Calculated properties

compound  case  method  remark  kinetic energy of the reflected Xe [eV]  share of its energy that the reflected Xe keeps [%]  exit angle of the reflected Xe (from the normal) [degrees]  scattering angle of the reflected Xe (from its incident direction) [degrees]
clean Pt(111) surface  one impact of a neutral 6.8 eV Xe atom, incident at 30° from the normal, on a line that passes 0.61 Å from Pt at the top and 0.42 Å from Pt 2.3 Å below the top, slab at 0 K  r2SCAN molecular dynamics  not checked against measurements; one trajectory, not a mean  2.08  30.6  28  125